Computed values

compound, space group, system, functional, remark, calculated band gap [eV], expt.
NiZnAs, P4/nmm, "(001) surface, 16.6 Å film", HSE, -, 0.0, -
Rb2CdFCl3, "Immm, orthorhombic", "(010) surface plane, 12.9 Å thin film", HSE, -, 4.8, -
Sc6Sn2S, P-3m1, -, LDA, -, 0.0, -
LaZnRhGe2, "I-4m2, tetragonal", -, optB88-vdW, -, 0.0, -
YTe2, -, "(100) film, about 11 Å thick, with S for the outermost Te", r²SCAN, -, 0.0, -
Mn3C2, "R-3c, rhombohedral", "(0001) surface plane, 4.4 Å thin film", GGA-PBEsol, -, 0.0, -
TlMnAsI6, "P312, trigonal", "(11-20) surface plane, 14.6 Å thin film", HSE, -, 2.5, -
MnRu2RhGa2, "C2/m, monoclinic", -, HSE, not the ground state, 0.0, -
Ba3SrSi6, "Amm2, orthorhombic", -, HSE, -, 0.0, -
Cs2Rb2Na8AsP3, "Fmm2, orthorhombic", -, HSE, -, 0.8, -
Pb4SSe3, "C2/m, monoclinic", "(010) surface plane, 10.7 Å thin film", HSE, -, 0.8, -
La2RhAl4Ge2, I4/mmm, "(100) surface, 4.3 Å film", HSE, -, 0.0, -
Sr2ZrSnO6, "P2_1/c, monoclinic", "(010) surface plane, 11.5 Å thin film", HISS, -, 5.1, -
Sr2IrO3, Immm, "(100) surface, 5.5 Å film", HSEsol, -, 0.0, -
SrMgZn2, "R-3m, rhombohedral", "(11-20) surface plane, 4.6 Å thin film", HSE, -, 0.0, -
Hg, "P6_3/mmc, hexagonal", "(0001) surface plane, 13.3 Å thin film", HSE, -, 0.0, "bulk Hg (solid, R-3m): band gap = 0 eV (a metal, no gap)"
NbSe5, "Cmcm, orthorhombic", "ultrathin sheet, 1L", r2SCAN+D3(BJ), -, 0.0, -
MgV5Ru6, -, "(001)-oriented film, ~13 Å thick ({110} of the parent cubic lattice), outermost Ru replaced by Ni", HSE, -, 0.0, -
Hf2Zr2SnS10, "C2/m, monoclinic", -, r²SCAN, -, 1.0, -
Hf3Ta3ZrV2, R3, -, PBEsol+SOC, -, 0.0, -
LiFeSn2O6, "R3, rhombohedral", -, LDA+U, -, 1.9, -
Sc5CuSe5S3, "Cm, monoclinic", -, B1WC, -, 1.9, -
Ca5Pd4Ag, P4/mmm, "(101) surface, 10.3 Å film", HISS, -, 0.0, -
Ag8Ga, "I4/mmm, tetragonal", -, r²SCAN, -, 0.0, -
Co2P2O7, C2/m, "(110) surface, 10.0 Å film", PBEsol+DMFT, -, 5.1, -
MnP-type IrSi, -, "(010) surface plane, 9.7 Å thin film", GGA-PBEsol, -, 0.0, -
AgS2, "Pa-3, cubic", "(001) surface plane, 12.2 Å thin film", HISS+SOC, -, 0.0, -
LaScNi2Si2, -, "(11-20)-oriented film, ~8 Å thick, indexed on the ordered crystal's axes, outermost La replaced by Y", HSE, -, 0.0, -
MnNi5, -, "(10-10)-oriented film, approximately 7 Å in thickness, {11-20}-oriented with respect to the parent hexagonal axes", HISS, -, 0.0, -
zinc-blende BePo, -, "(110) surface plane, 10.3 Å thin film", HSE, -, 1.8, -
Ti4FePd3, "P4/mmm, tetragonal", "(110) surface plane, 10.0 Å thin film", LDA, -, 0.0, -
ZnSe, "Cmc2_1, orthorhombic", -, HSE, -, 2.4, ZnSe (F-43m): band gap = 2.6 eV (0 K)